DFT results

formula & space group & case & theory & Ca Bader charge q (ground state) [e] \\
\hline
wurtzite GaN & P63mc & calcium substituting for gallium paired with aluminum substituting for gallium, charge -1, atom: Ca with 4 N at 2.22 to 2.24 Å, part of the defect & DFT (r2SCAN) & 1.43 \\